DFT results

C₄H₈ClF₂NO₂ (space group P2₁/c)
functional: r²SCAN+rVV10
nearest neighbours (H–O): 1.01 Å
nearest neighbours (H–N): 1.03 Å
nearest neighbours (C–H): 1.09 Å
nearest neighbours (C–O): 1.22 Å
nearest neighbours (C–F): 1.38 Å
nearest neighbours (H–Cl): 1.93 Å

TlLa₅Te₄ (space group I4/m)
functional: r²SCAN+rVV10
unscreened plasma energy of free electrons: 2.87 eV
least unscreened plasma energy over polarisations: 2.70 eV
lowest plasmon: 10.52 eV
sunlight absorbed by an opaque piece: 60 %
daylight through a 10 nm film: 55 %
width of hyperbolic range: 0.00 eV

nickel(III) phosphate (space group Cmcm)
functional: r²SCAN+U
nearest neighbours (P–O): 1.54 Å
nearest neighbours (Ni–O): 1.95 Å

Ba₂Zn₃In₂ (space group C2/m)
functional: r²SCAN
quadrupole coupling size (In): 124 MHz
highest NQR line (In): 20.2 MHz